Computed values

## a-SiO$_2$ terminated by OH at an areal density of 4.1 nm⁻², band of the Ru-C stretch of CH bonded to two C and Ru (the lower in wavenumber of 2 such; one mode per cell) at the reacting site before the step O-H* + O-Ru(EtCp)* → (O)2Ru* + EtCpH (earlier: Ru(EtCp)(dmpd) binds at O-H and loses dmpd as Hdmpd; dmpd = 2,4-dimethylpentadienyl), 1.5 nm² cell
rev-vdW-DF2 results
remark: not checked against measurements; one small patch, and a learned potential made the glass
IR intensity per cell with the field normal to the surface: 0.1 km/mol